At the r²SCAN level, an isolated O solute atom in Hf<sub>3</sub>SmCaN<sub>5</sub> (space group No. 160) shows a solution energy of O on the N site of -7.10 eV, a solution energy of O on the N site at saturation of -0.67 eV and a volume change per O atom substituting for N of -2.6 Å^3. According to r²SCAN, an isolated O solute atom in TaMgN<sub>2</sub> (space group No. 141) has a solution energy of O on the N site of -4.66 eV, a solution energy of O on the N site at saturation of 1.29 eV and a volume change per O atom substituting for N of 0.4 Å^3. According to r²SCAN, a dilute O solute in Sc8Hf6N9 (space group R-3m) has a solution energy of O on the N site of -7.61 eV, a solution energy of O on the N site at saturation of -0.60 eV and a volume change per O atom substituting for N of -1.8 Å^3. According to r²SCAN, an isolated O solute atom in Hf<sub>2</sub>Sc<sub>8</sub>N<sub>9</sub> (space group No. 2) has a solution energy of O on the N site of -6.57 eV, a solution energy of O on the N site at saturation of 0.44 eV and a volume change per O atom substituting for N of -1.2 Å^3. According to r²SCAN, an isolated O solute atom in HfScN (space group No. 160) has a solution energy of O on the N site of -6.99 eV, a solution energy of O on the N site at saturation of 0.01 eV and a volume change per O atom substituting for N of -1.7 Å^3. According to r²SCAN, a dilute O solute in Y4HfN5 (space group P-3m1) has a solution energy of O on the N site of -7.19 eV, a solution energy of O on the N site at saturation of -0.60 eV and a volume change per O atom substituting for N of -2.1 Å^3. At the r²SCAN level, an isolated O solute atom in TiScN (space group No. 65) shows a solution energy of O on the N site of -6.56 eV, a solution energy of O on the N site at saturation of 0.44 eV and a volume change per O atom substituting for N of -0.7 Å^3. At the r²SCAN level, an isolated O solute atom in YCeN<sub>2</sub> (space group No. 166) shows a solution energy of O on the N site of -6.41 eV, a solution energy of O on the N site at saturation of 0.09 eV and a volume change per O atom substituting for N of -0.4 Å^3.